DFT results

Within DFT (PBE), MnZnOS [P3m1, no. 156] (-1.5% uniaxial strain along [0001]) is found to have a maximum spin magnetic moment on a single atom of 4.422 Bohr magnetons, a ΔE vs. the undeformed cell of 1.268 meV per atom and a stress along the uniaxial loading direction (positive for tension) of -1.530 GPa.